Computed values

[r2SCAN and HSE06] Cu4PtO5 (P2/m): static relative permittivity = 8.2
[r2SCAN+U] strontium zirconium vanadium oxide (Sr2ZrVO6) (P-1): vibrational free energy F_vib at T = 50 K = 58 meV per atom, vibrational free energy F_vib at T = 100 K = 56 meV per atom, vibrational free energy F_vib at T = 200 K = 45 meV per atom, vibrational free energy F_vib at T = 298 K = 26 meV per atom, vibrational free energy F_vib at T = 600 K = -71 meV per atom, vibrational free energy F_vib at T = 1000 K = -255 meV per atom
[DFT (r2SCAN)] Y4Ti3GeO14 (R-3m): vibrational free energy F_vib at T = 50 K = 66 meV per atom, vibrational free energy F_vib at T = 100 K = 65 meV per atom, vibrational free energy F_vib at T = 200 K = 56 meV per atom, vibrational free energy F_vib at T = 298 K = 39 meV per atom, vibrational free energy F_vib at T = 600 K = -47 meV per atom, vibrational free energy F_vib at T = 1000 K = -216 meV per atom
[hybrid DFT (HSE06)] barium tin oxide (BaSn2O3) (C2): ε_∞ = 4.78, refractive index (RI) = 2.19, birefringence = 0.041, reflectivity below the band gap = 0.138, electronic dipole polarizability = 17.0 Å³ per formula unit
[DFT (r2SCAN)] LaAlB2O6 (R-3): one-dimensional rms displacement of La atoms at 0 K = 0.037 Å, one-dimensional rms displacement of Al atoms at 0 K = 0.044 Å, one-dimensional rms displacement of B atoms at 0 K = 0.051 Å, one-dimensional rms displacement of O atoms at 0 K = 0.057 Å
[DFT (r2SCAN)] intermetallic LaPtIn (P-62m): maximum phonon energy = 20 meV
[DFT (r2SCAN)] cadmium beryllium oxide (Cd3BeO4) (Pmn21): one-dimensional rms displacement of Cd atoms at 0 K = 0.041 Å, one-dimensional rms displacement of Be atoms at 0 K = 0.061 Å, one-dimensional rms displacement of O atoms at 0 K = 0.056 Å
[HSE06 + SOC] Cu2GaAlTe4 (I-4), holes: maximum S²σ/τ at 300 K = 5.3 ×10¹⁰ W/(m K² s), maximum S²σ/τ at 600 K = 17 ×10¹⁰ W/(m K² s), maximum S²σ/τ at 900 K = 35 ×10¹⁰ W/(m K² s)
[r2SCAN + SOC] BaMgSiO4 (P63), electrons: thermopower at 600 K for a doping level of 1e+18 cm⁻³ = -493 μV/K, thermopower at 600 K for a doping level of 1e+19 cm⁻³ = -298 μV/K, thermopower at 600 K for a doping level of 1e+20 cm⁻³ = -127 μV/K
[DFT (r2SCAN)] GdF3 (Pnma), at 600 K: median MFP of heat-carrying phonons = 8.3 nm, median speed of heat-carrying phonons = 2.6 km/s, median phonon lifetime (heat-carrying modes) = 2.9 ps
[DFT (r2SCAN)] intermetallic Zr2Cu2In (P42/mnm): pressure coefficient dω/dp of the highest optical phonon = 3.5 cm-1/GPa, Grüneisen parameter γ_i of the highest-wavenumber mode = 1.78, smallest Gruneisen parameter of phonon modes at 50 cm-1 and above = 1.1, bulk modulus = 122 GPa
[r2SCAN + SOC] Cu3PSe4 (I-42m), mobile electrons (remark: The undoped crystal's own electrons and holes change the coefficient by 10 μV/K or more up to 10¹⁸ per cm³ at 300 K, up to 10¹⁹ at 600 K and up to 10²⁰ at 900 K, and the second set's often at heavier doping and lower temperature too. Those values hang on the gap, and on giving electrons and holes the same relaxation time. r2SCAN usually makes a gap too narrow. HSE06 gives these bands a gap of 0.89 eV): thermopower at 600 K for a doping level of 1e+18 cm⁻³ = -63 μV/K, thermopower at 600 K for a doping level of 1e+19 cm⁻³ = -203 μV/K, thermopower at 600 K for a doping level of 1e+20 cm⁻³ = -161 μV/K, thermopower at 600 K for a doping level of 1e+21 cm⁻³ = -71 μV/K